Computed values

transition-state theory on RPBE//r2SCAN+rVV10 gives the etch step (*CH2)(*O)2SiF + H(g) → (*CH2)(*O)SiHF + *O• (H• breaking the Si-O back bond, from the Si side; CH2 in place of one of the site's O neighbours) on α-cristobalite SiO2 cut along the (101) plane and hydroxylated to 4.9 Q³ Si–OH groups per nm² (1.63 nm² cell) (remark: r2SCAN+rVV10 missed its lab check on barriers; a lower path may exist; semilocal DFT tends to lower or remove radicals' barriers; the saddle may be that of another motion) a log10 reaction rate (s⁻¹ per free site, from gas, 1 Torr, 25 °C) of -28.1, a log10 reaction rate (s⁻¹ per free site, from gas, 1 Torr, 250 °C) of -13.9 and a log10 reaction rate (s⁻¹ per free site, from gas, 1 Torr, 600 °C) of -6.4. transition-state theory on rev-vdW-DF2//r2SCAN+rVV10 predicts that the etch step (*Ge)SiI3 + HCl(g) → *GeH + SiI3Cl(g) (HCl breaking the last Si-Ge back bond) on Ge(111), with one H on each top Ge atom (1.25 nm² cell) (remark: r2SCAN+rVV10 missed its lab check on barriers) has a log10 reaction rate (s⁻¹ per free site, from gas, 1 Torr, 25 °C) of -23.3, a log10 reaction rate (s⁻¹ per free site, from gas, 1 Torr, 250 °C) of -12.0, a log10 reaction rate (s⁻¹ per free site, from gas, 1 Torr, 600 °C) of -5.8, a log₁₀ of the surface reaction rate constant k (s⁻¹) from the adsorbed state at 25 °C of -17.9 and a log₁₀ of the surface reaction rate constant k (s⁻¹) from the adsorbed state at 250 °C of -5.2. transition-state theory on HSE06-D3(BJ)//r2SCAN+rVV10 with a ωB97M-V cluster correction gives the etch step (*N)SiF3 + HF(g) → *NH + SiF4(g) (HF breaking the last Si-N back bond, with a neighbouring group of the surface as the proton's relay; once the site has reacted with 2 HF; the site also has a dative bond to *NH2) on β-Si3N4(10-10) with 4.5 NH2 and 4.5 NH per nm² (1.32 nm² cell) (remark: r2SCAN+rVV10 missed its lab check on barriers) a log10 reaction rate (s⁻¹ per free site, from gas, 1 Torr, 250 °C) of -2.6, a log10 reaction rate (s⁻¹ per free site, from gas, 1 Torr, 600 °C) of 0.7, a log₁₀ of the surface reaction rate constant k (s⁻¹) from the adsorbed state at 25 °C of -11.3, a log₁₀ of the surface reaction rate constant k (s⁻¹) from the adsorbed state at 250 °C of 0.3 and a log₁₀ of the surface reaction rate constant k (s⁻¹) from the adsorbed state at 600 °C of 6.5.